Computed values

Q: What does DFT-r2SCAN give for the Si(2p) photoemission peak of Ta3SiN4 (space group Pm-3m, No. 221) (reference: silicon, in space group 227)?
A: The binding energy below the Fermi energy is 101.11 eV, the binding energy shift ΔEB is 2.32 eV, the initial-state shift is 2.24 eV and the screening contribution to ΔEB is 0.08 eV.

Task: estimate the r2SCAN+U result for the magnesium manganese tin oxide MgMnSnO4 (space group Imma, No. 74).
Answer: per-axis rms displacement of Mg atoms from equilibrium at 0 K 0.050 Å, per-axis rms displacement of Mn atoms from equilibrium at 0 K 0.043 Å, per-axis rms displacement of Sn atoms from equilibrium at 0 K 0.031 Å and per-axis rms displacement of O atoms from equilibrium at 0 K 0.053 Å

Task: estimate the r2SCAN and r2SCAN+rVV10 result for InGeAsS (space group P3m1, No. 156).
Answer: electronic dielectric constant 9.13, ε_ion 1.70, n 3.02, birefringence 0.338, sub-bandgap reflectance 0.253 and clamped-ion polarisability 17.6 Å³ per formula unit

Task: estimate the HSE06 + spin-orbit coupling result for Zr2Pd2InBi intermetallic (space group I-42d, No. 122).
Answer: relaxation-time-normalized electrical conductivity of the undoped crystal at 300 K 6.4e-05 ×10¹⁸ per Ω m s, relaxation-time-normalized electrical conductivity of the undoped crystal at 600 K 0.045 ×10¹⁸ per Ω m s and relaxation-time-normalized electrical conductivity of the undoped crystal at 900 K 0.51 ×10¹⁸ per Ω m s